DFT results

[r2SCAN on HSE06 geometries] wurtzite AlN (P63mc), Li on Al's site next to Sc on Al's site, charge 0, spin 1, about Cs symmetry, nucleus: Sc with 5 N at 2.02 to 2.88 Å, part of the defect, 4.42 Å from the atom with the most spin (remark: transition-metal guests' couplings missed their lab check): isotropic ⁴⁵Sc hyperfine coupling constant A_iso = 2.43 MHz, ⁴⁵Sc dipolar hyperfine coupling constant T (A∥ = a_iso + 2T) = 2.83 MHz
[PBEsol on HSE06 geometries] m-hafnia, Y at the Hf position adjacent to Sc at the Hf position (YHf–ScHf), charge -1, spin 1/2, about C1 symmetry, nucleus: Sc with 7 O at 2.06 to 2.26 Å, part of the defect, 2.15 Å from the atom with the most spin (remark: transition-metal guests' couplings missed their lab check; this charge is never the stable one): isotropic ⁴⁵Sc hyperfine coupling constant A_iso = -8.60 MHz, ⁴⁵Sc dipolar hyperfine coupling constant T (A∥ = a_iso + 2T) = 0.26 MHz